First-principles data

According to r²SCAN, Sn diffusing by the vacancy mechanism in Ni₂Al₃ in P3̄m1 (from substitutional Sn on the Ni sublattice plus an Ni vacancy, the most stable pair having Sn on an Al site) has a magnetic moment of Sn (in the lowest state) of 0 μB, a relaxation volume (in the lowest state) of 11.2 Å³, a shortest Sn-Ni distance (in the lowest state) of 2.68 Å and a shortest Sn-Al distance (in the lowest state) of 2.73 Å.